(1 0 1) PdMoHf4 surface (#123), d_slab = 9.4 Å by r2SCAN+SOC => near-Fermi-level density of states (DOS, window half-width ≈ 0.2 eV) 1.203 states/eV per atom
TmZnSn2 (P4/nmm), (100) surface, 4.4 Å film by DFT-PBEsol => near-Fermi-level density of states (DOS, window half-width ≈ 0.2 eV) 2.619 states/eV per atom, degree of spin polarisation around EF -74.23 %, largest local magnetic moment (spin contribution) 1.248 μ_B